Computed values

At the optPBE-vdW level, a (10-10) thin film of CuZr6As2 (~13 Å thick, indexed on the ordered crystal's axes, outermost Zr replaced by Hf) shows a work function φ of 3.94 eV.
According to PBEsol, substitutional C on the N site (next to 4 Ti and 2 Zr) in Ti3ZrN4 (#139) (1-in-16 replacement) has a substitution energy of 1.85 eV.